Computed values

LuGaB<sub>2</sub>O<sub>6</sub> (R-3, no. 148) by SevenNet-l3i5 (machine-learned potential) => bulk modulus 164 GPa
barium trisulfide (BaS<sub>3</sub>) (Aea2, no. 41) by GGA-PBEsol => bulk modulus 30 GPa